Computed values

formula & space group & theory & result & measured \\
\hline
monoclinic ScAu$_{8}$Ga$_{2}$ & C2/m, No. 12 & r2SCAN & ε$_{2}$ at 3 eV excluding the intraband (Drude) term 11; ε$_{2}$ at 5 eV excluding the intraband (Drude) term 5.9 & - \\
YIn(PO4)2 & I-4m2 & HSE06 & computed energy band gap 5.29 eV & - \\
hexagonal Y$_{6}$NiGe$_{2}$ & P-62m, No. 189 & r2SCAN & average Bader charge of Y 1.26 e; average Bader charge of Ni -2.79 e; average Bader charge of Ge -2.37 e & - \\
defect chalcopyrite HgAl2Se4 & I-4 & r2SCAN & bulk modulus B$_{0}$ 38 GPa & bulk modulus 66 GPa (defect chalcopyrite, second-order Birch-Murnaghan fit, high-pressure X-ray diffraction) \\
orthorhombic TlYMnSe$_{3}$ & Cmcm, No. 63 & r2SCAN+rVV10 & magnetic moment per atom 0.00 μB/atom & - \\
orthorhombic GdTc$_{4}$Ge$_{2}$ & Cmmm, No. 65 & r2SCAN & V/N 17.2 Å^3/atom & - \\
triclinic C$_{9}$H$_{6}$Cl$_{4}$N$_{4}$O$_{2}$ & P-1, No. 2 & r2SCAN+rVV10 & hole band mass in a direction inclined at 16° to [100] 2.8 mₑ; effective hole mass along a direction 10 degrees from the crystallographic b axis 6.7 mₑ & - \\
trigonal Nb$_{3}$V$_{4}$W$_{2}$ & P-3m1, No. 164 & r2SCAN & average Bader charge of Nb 0.19 e; average Bader charge of V 0.48 e; average Bader charge of W -1.25 e & - \\
CaZnGa & C2/m & r2SCAN & bulk resistivity times mean free path along the axis where the product is largest 24.2 ×10⁻¹⁶ Ω m² & - \\
TlIn2CrCl6 & P21/c & r2SCAN+U+rVV10 & hull distance 41 meV atom⁻¹; crystallographic density D$_{x}$ 4.34 g/cm^3; spin-orbit-corrected formation energy per atom -1.154 eV/atom & - \\
monoclinic C$_{8}$H$_{10}$FNO$_{4}$ & C2, No. 5 & r2SCAN+rVV10 & hole effective mass along the b axis 1.1 mₑ; hole eff. mass (c direction) 48 mₑ & - \\
orthorhombic Ba$_{2}$CeS$_{4}$ & Pbam, No. 55 & r2SCAN+rVV10 & Ba 5p electron count per atom (filled states) 6.0; occupied Ba 5p band center relative to the valence band maximum -11.52 eV; Ce 5d electron count per atom (filled states) 2.1; Ce 4f electron count per atom (filled states) 1.0; occupied Ce 4f band center relative to the valence band maximum -0.47 eV; S 3p electron count per atom (filled states) 5.0 & - \\
orthorhombic Bi$_{3}$InO$_{7}$ & C222$_{1}$, No. 20 & GW (G0W0@HSE06) & computed energy band gap 0.52 eV & - \\
V2Te2O9 & P21/c & r2SCAN & V–O nearest-neighbor distance 1.58 Å; Te–O nearest-neighbor distance 1.88 Å & - \\
triclinic (C$_{8}$H$_{14}$N$_{2}$)Br$_{2}$ & P-1, No. 2 & r2SCAN+rVV10 & avg. Bader vol. (C) 10.0 Å³; avg. Bader vol. (H) 4.9 Å³; avg. Bader vol. (N) 12.7 Å³; avg. Bader vol. (Br) 39.4 Å³ & - \\
trigonal SrRuTeO$_{6}$ & P312, No. 149 & GW (G0W0@r2SCAN) & computed energy band gap 1.40 eV & - \\